Calculated properties

Na2FeO3 (No. 36) | PBEsol (remark: doubtful: the gap is so narrow that the bands may be inverted) | hole mass (harmonic mean over directions): 1.801 m_e
vacancy-ordered double perovskite Cs2PtCl6 (Fm-3m), +1% uniaxial strain along [111] | PBEsol | hole mass (harmonic mean over directions): 3.308 m_e | energy relative to the unstrained cell: 0.090 meV/atom | uniaxial stress, positive in tension: 0.186 GPa
Cs4TlF5 (No. 12) | rev-vdW-DF2 | hole mass (harmonic mean over directions): 7.227 m_e
Hf3Si3N8 (No. 6) | PBE (remark: doubtful) | hole mass (harmonic mean over directions): 1.527 m_e
Sc2In3B3N8 (No. 6) | LDA | hole mass (harmonic mean over directions): 0.601 m_e
Pb3Mg2S3Se2 (R3m) | PBE | hole mass (harmonic mean over directions): 0.227 m_e
α-CdIn2Se4, +1% biaxial strain in the (001) plane, other dimensions held | r2SCAN (remark: doubtful) | hole mass (harmonic mean over directions): 0.421 m_e
LuAgH2F2 (No. 160) | r2SCAN+D4 | hole mass (harmonic mean over directions): 0.572 m_e
PbHgZn6S8 (No. 156), on the lattice of CdHgZn6S8 | LDA | hole mass (harmonic mean over directions): 0.459 m_e
w-BN, -0.8% biaxial strain in the (11-20) plane | PBEsol | hole mass (harmonic mean over directions): 0.692 m_e | energy relative to the unstrained cell: 2.643 meV/atom | mean in-plane stress, positive in tension: -8.593 GPa
YScAlN3 (I4mm) | PBEsol (remark: doubtful: the gap is so narrow that the bands may be inverted) | hole mass (harmonic mean over directions): 0.387 m_e
Pb2SbNbO6 (No. 38), +0.8% biaxial strain in the (001) plane | PBEsol | hole mass (harmonic mean over directions): 0.940 m_e | energy relative to the unstrained cell: 1.134 meV/atom | mean in-plane stress, positive in tension: 1.741 GPa
ordered Sn0.5Si0.5O2 (No. 46) | PBE (remark: doubtful) | hole mass (harmonic mean over directions): 1.792 m_e
GaP (No. 166), -0.8% biaxial strain in the (10-10) plane | PBE | hole mass (harmonic mean over directions): 0.215 m_e | energy relative to the unstrained cell: 1.538 meV/atom | mean in-plane stress, positive in tension: -1.353 GPa [observed: unstrained GaP (F-43m): hole mass = 0.5 m_e (298 K)]
TiZrC2 (P63mc) | LDA | hole mass (harmonic mean over directions): 0.572 m_e
CuAu-ordered In0.5Ga0.5P | revTPSS | hole mass (harmonic mean over directions): 0.170 m_e
In5AlN6 (P31m) | PBEsol (remark: doubtful: the gap is so narrow that the bands may be inverted) | hole mass (harmonic mean over directions): 0.130 m_e
YScTaNbO8 (No. 3), -3.6% uniaxial strain along [001] | LAK | hole mass (harmonic mean over directions): 1.899 m_e
SbSI (No. 62), +2.25% uniaxial strain along [001] | r2SCAN+D3(BJ) | hole mass (harmonic mean over directions): 0.587 m_e
RuO4 (C2/c), +1.5% biaxial strain in the (100) plane, other dimensions held | LDA (remark: doubtful) | hole mass (harmonic mean over directions): 1.974 m_e
BaSc2TiO6 (No. 155) | PBE+U (remark: doubtful) | hole mass (harmonic mean over directions): 1.706 m_e
Li8SiGeO8 (Amm2), +0.5% uniaxial strain along [010] | PBE | hole mass (harmonic mean over directions): 2.904 m_e | energy relative to the unstrained cell: 0.068 meV/atom | uniaxial stress, positive in tension: 0.706 GPa
K2CuAs (No. 63), -2.25% biaxial strain in the (001) plane, other dimensions held | PBE | hole mass (harmonic mean over directions): 1.727 m_e | energy relative to the unstrained cell: 5.389 meV/atom | mean in-plane stress, positive in tension: -1.317 GPa
calcite-type SrCO3 (No. 167), +1.5% uniaxial strain along [1-100] | r2SCAN (remark: doubtful) | hole mass (harmonic mean over directions): 2.668 m_e
ordered ScIn0.5Al0.5O3 (No. 146), +1% biaxial strain in the (0001) plane | LDA (remark: doubtful) | hole mass (harmonic mean over directions): 1.355 m_e
ordered Hf0.5Zr0.5Se0.75S1.25, 2D slab | PBE | hole mass (harmonic mean over directions): 0.212 m_e
ZnSnO2 (No. 99) | PBE | hole mass (harmonic mean over directions): 0.896 m_e
ordered In0.75Al0.25N (No. 6), -1% uniaxial strain along [100] | r2SCAN | hole mass (harmonic mean over directions): 0.297 m_e | energy relative to the unstrained cell: 1.036 meV/atom | uniaxial stress, positive in tension: -2.176 GPa
NaTaSO2 (P4/mmm), -2% biaxial strain in the (110) plane | LDA (remark: doubtful) | hole mass (harmonic mean over directions): 0.221 m_e
Cs2Ge2Cl3Br3 (Cm), +0.75% shear strain between [001] and [010] | revPBE (remark: doubtful: the gap is so narrow that the bands may be inverted) | hole mass (harmonic mean over directions): 0.028 m_e
As, sheet, +3% uniaxial strain in its plane, at right angles to a shortest lattice vector | PBEsol | hole mass (harmonic mean over directions): 0.072 m_e | energy relative to the unstrained cell: 1.153 meV/atom | uniaxial stress, positive in tension: 0.303 N/m
Zr2SnPtS8 (No. 12), +2.4% biaxial strain in the (100) plane | GFN1-xTB (tight binding) | hole mass (harmonic mean over directions): 0.780 m_e | energy relative to the unstrained cell: 4.154 meV/atom | mean in-plane stress, positive in tension: 1.395 GPa